{"formula": "Bi2SSe2", "sg": "R3m", "xc": "HSE06+D3", "average electron effective mass [m0]": 0.19}
{"formula": "monoclinic Pt2SnO6", "sg": "C2/m", "xc": "r2SCAN+D3(BJ)", "formation energy from the elements [eV/atom]": -0.95}
{"formula": "rhombohedral MnHgF6", "sg": "R-3", "case": "neutral F_i defect, 32-atom cell, from the pure elements", "xc": "DFT-LDA", "remark": "doubtful: it includes the strain energy of another functional's geometry", "energy of formation [eV]": 0.63}
{"formula": "tetragonal HfSc4Mg3(110) slab", "sg": "P4/mmm", "case": "4.5 Å film", "xc": "optB88-vdW", "work function Φ [eV]": 3.39}
{"formula": "tetragonal CuRh5", "sg": "P4/mmm", "xc": "r2SCAN+rVV10+SOC", "theoretical band gap [eV]": 0.00}
{"formula": "orthorhombic Al2In3As3Sb2", "sg": "Imm2", "xc": "HSE", "formation energy from the elements [eV/atom]": -0.34}
{"formula": "cubic Co4FeZr", "sg": "F-43m", "case": "neutral Fe_Co defect, 24-atom cell, from the pure elements", "xc": "r2SCAN+rVV10", "energy of formation [eV]": 0.03}
{"formula": "Co5Cu7", "sg": "Cmmm", "xc": "MACE-MPA-0 (machine-learned potential)", "formation energy from the elements [eV/atom]": 0.13}
{"formula": "monoclinic Sn3GeS4Se4", "sg": "Pm", "case": "nanosheet, 2 layers", "xc": "rVV10", "E_vac − E_VBM [eV]": 6.09}
{"formula": "tetragonal Ni2Nb2GeSi", "sg": "P4mm", "xc": "BEEF-vdW", "near-Fermi-level density of states (DOS, window half-width ≈ 0.4 eV) [states/eV per atom]": 0.723}
{"formula": "cubic AlPdCoSc", "sg": "F-43m", "case": "neutral Co_Al defect, 32-atom cell", "xc": "r²SCAN", "average outward relaxation of the first-neighbor shell around the defect [Å]": 0.010, "greatest distance moved by any host atom [Å]": 0.033}
{"formula": "orthorhombic Ga2In3AsSb4(100) slab", "sg": "Imm2", "case": "8.9 Å film", "xc": "AM05", "E_vac − E_VBM [eV]": 4.42}
{"formula": "monoclinic Al3Cu2NiHfSc2", "sg": "Cm", "case": "neutral V_Al defect (site 2 of 2), 27-atom cell, from the pure elements", "xc": "r²SCAN", "energy of formation [eV]": 2.85}
{"formula": "monoclinic MoV6(100) slab", "sg": "C2/m", "case": "13.3 Å film", "xc": "r²SCAN", "near-Fermi-level density of states (DOS, window half-width ≈ 0.2 eV) [states/eV per atom]": 1.371}
{"formula": "orthorhombic Ag2W2ZrHf", "sg": "Imma", "xc": "PET-OMat-S (machine-learned potential)", "vt (polycrystal) [km/s]": 2.054, "Debye temperature (elastic) [K]": 260.4}
{"formula": "tetragonal AgRh2Se4", "sg": "I41/amd", "case": "neutral Ag_Rh defect, 28-atom cell, from the pure elements", "xc": "r2SCAN+rVV10", "remark": "doubtful: it includes the strain energy of another functional's geometry", "energy of formation [eV]": 1.85}
{"formula": "cubic Cu2ScMg(110) slab", "sg": "Fm-3m", "case": "8.9 Å film", "xc": "HSE", "remark": "doubtful: it includes the strain energy of another functional's geometry", "surface energy γ [J m-2]": 1.25}
{"formula": "triclinic Ta6TiZr3Si8", "sg": "P1", "xc": "MACE-MPA-0 (machine-learned potential)", "atomic volume [A^3/atom]": 16.6}
{"formula": "Au2GeSb", "sg": "R-3m", "case": "(11-20) surface, 7.9 Å film", "xc": "HISS", "theoretical band gap [eV]": 0.00}
{"formula": "monoclinic LuH2O2Cl(010) slab", "sg": "P21/m", "case": "3.5 Å film", "xc": "HSE", "theoretical band gap [eV]": 5.97}
{"formula": "orthorhombic Zn3Au4Ti", "sg": "Cmmm", "xc": "r²SCAN", "lattice parameter a [Å]": 6.739, "b-axis lattice constant [Å]": 13.14, "lattice constant c [Å]": 2.892, "ρ [g/cm³]": 13.38, "mean nearest-neighbour distance [Å]": 2.731, "mean Ti–neighbor distance (12 nearest neighbors) [Å]": 2.890}
{"formula": "trigonal BiHgRbBr6(11-20) slab", "sg": "P312", "case": "14.6 Å film", "xc": "DFT-LDA", "E_vac − E_VBM [eV]": 6.83}
{"formula": "SrAuBi", "sg": "P-6m2", "case": "(11-20) surface, 7.2 Å film", "xc": "PET-OMat-S (machine-learned potential)", "surface energy γ [J m-2]": 0.49}
{"formula": "rhombohedral SnGe", "sg": "R3m", "case": "neutral V_Ge defect (site 1 of 7), 42-atom cell", "xc": "HSE", "near-Fermi-level density of states (DOS, window half-width ≈ 0.4 eV) [states/eV per atom]": 0.165}